DFT results

alpha-zinc metaphosphate
functional: DFT-r2SCAN
heat capacity per unit mass at 300 K: 0.643 J/(g K)

Rb3Sc2Cl9 (space group R-3c)
functional: r2SCAN+rVV10
square root of the c-axis mean-square displacement (MSD) of Rb at 298 K: 0.199 Å
root mean square atomic displacement (Rb, ⊥ c, 298 K): 0.173 Å
square root of the c-axis mean-square displacement (MSD) of Sc at 298 K: 0.150 Å
root mean square atomic displacement (Sc, ⊥ c, 298 K): 0.123 Å
square root of the c-axis mean-square displacement (MSD) of Cl at 298 K: 0.174 Å
root mean square atomic displacement (Cl, ⊥ c, 298 K): 0.156 Å

SrGaMoO5 (space group C2/c)
functional: r2SCAN+U
remark: has imaginary modes
largest imaginary phonon frequency: -243 cm^-1
high-frequency edge of the phonon DOS: 821 cm^-1

InLa5Se8 (space group I-4)
functional: r2SCAN and r2SCAN+rVV10
no: 3.091
index of refraction for c-polarized light: 3.026

FeMgRb2H6 (space group P-3m1), T = 300 K
functional: DFT-r2SCAN
wavenumber below which vibrational modes carry 50% of the heat current: 153 cm^-1
wavenumber below which vibrational modes carry 90% of the heat current: 265 cm^-1

RuAsP (space group Pmn2_1), electrons as charge carriers
functional: r2SCAN+SOC
remark: The undoped crystal's own electrons and holes change the coefficient by 10 μV/K or more up to 10¹⁸ per cm³ at 600 K and up to 10¹⁹ at 900 K, and the second set's often at heavier doping and lower temperature too. Those values, of which some even have their sign reversed, hang on the gap, and on giving electrons and holes the same relaxation time. r2SCAN usually makes a gap too narrow. HSE06 gives these bands a gap of 0.98 eV
Seebeck coefficient α for a doping density of 1e+18/cm³ at 900 K: 2 uV/K
Seebeck coefficient α for a doping density of 1e+19/cm³ at 900 K: -247 uV/K
Seebeck coefficient α for a doping density of 1e+20/cm³ at 900 K: -293 uV/K
Seebeck coefficient α for a doping density of 1e+21/cm³ at 900 K: -137 uV/K

La2S3 (space group Pnma)
functional: r2SCAN+rVV10
vibrational Helmholtz free energy at 50 K: 32 meV per atom
vibrational Helmholtz free energy at 100 K: 28 meV per atom
vibrational Helmholtz free energy at 200 K: 10 meV per atom
vibrational Helmholtz free energy at 298 K: -19 meV per atom
vibrational Helmholtz free energy at 600 K: -150 meV per atom
vibrational Helmholtz free energy at 1000 K: -383 meV per atom

MgZnSn2As4 (space group I-4)
functional: r2SCAN+rVV10
magnesium phonon band centre: 254 cm^-1
zinc phonon band centre: 142 cm^-1
tin phonon band centre: 135 cm^-1
arsenic phonon band centre: 167 cm^-1

orthorhombic perovskite calcium manganate
functional: DFT-HSE06
optical dielectric constant: 6.94
index of refraction (n): 2.63
optical anisotropy Δn: 0.026
reflectance R (hν < Eg): 0.202
clamped-ion polarisability: 8.17 Å³ per formula unit

germanium diselenide (space group Fdd2)
functional: r2SCAN+SOC
remark: The holes are so heavy that they may hop rather than move in bands, which the calculation assumes
thermoelectric power of the undoped crystal at 900 K: -854 uV/K

ZnSr2As2 (space group Ibam)
functional: r2SCAN+rVV10
specific heat capacity at constant volume cV (T = 298 K): 0.308 J/(g K)

Sr(N3)2 (space group Fddd)
functional: DFT-r2SCAN
remark: without LO-TO splitting
ω_max(Γ): 2182 cm^-1

SrSbSe2F (space group P4/nmm), holes
functional: r2SCAN+SOC
remark: The undoped crystal's own electrons and holes change the coefficient by 10 μV/K or more up to 10¹⁹ per cm³ at 300 K, up to 10¹⁹ at 600 K and up to 10²⁰ at 900 K, and the second set's often at heavier doping and lower temperature too. Those values, of which some even have their sign reversed, hang on the gap, and on giving electrons and holes the same relaxation time. r2SCAN usually makes a gap too narrow. HSE06 gives these bands a gap of 0.06 eV
highest power factor normalised by the relaxation time at 300 K: 5.6 ×10¹⁰ W/(m K² s)
highest power factor normalised by the relaxation time at 600 K: 28 ×10¹⁰ W/(m K² s)
highest power factor normalised by the relaxation time at 900 K: 62 ×10¹⁰ W/(m K² s)

CuAu-ordered In0.5Ga0.5P (space group P-4m2), Ga 2p3/2 level
functional: DFT-HSE06
VBM-referenced binding energy (BE): 1113.63 eV

W2CrAlO8 (space group P2/c)
functional: r2SCAN+U
root-mean-square displacement of Al along one axis at 298 K: 0.061 Å
root-mean-square displacement of Cr along one axis at 298 K: 0.054 Å
root-mean-square displacement of W along one axis at 298 K: 0.051 Å
root-mean-square displacement of O along one axis at 298 K: 0.067 Å

FeF3 (space group Fd-3m)
functional: r2SCAN+U and HSE06
optical dielectric constant: 2.11
vibrational part of the static dielectric constant: 3.89
index of refraction (n): 1.45
optical anisotropy Δn: 0.000
reflectance R (hν < Eg): 0.034
clamped-ion polarisability: 4.47 Å³ per formula unit
experimental value: FeF3 (rhombohedral, R-3c): refractive index = 1.54 (single crystal, at 525 nm)